DFT results

Compound; Symmetry; Functional; Result
Zn2Ni9Ti; P4/mmm; r2SCAN meta-GGA; "stiffness matrix element C11 270 GPa; stiffness matrix element C12 163 GPa; stiffness matrix element C13 167 GPa; stiffness matrix element C33 264 GPa; stiffness matrix element C44 136 GPa; stiffness matrix element C66 130 GPa"
W2CrNaO8; P2/c; r²SCAN+U; "stiffness matrix element C44 80.5 GPa; stiffness matrix element C55 52.4 GPa; stiffness matrix element C66 39.3 GPa; stiffness matrix element C15 -2.4 GPa; stiffness matrix element C25 -18.0 GPa; stiffness matrix element C35 20.1 GPa"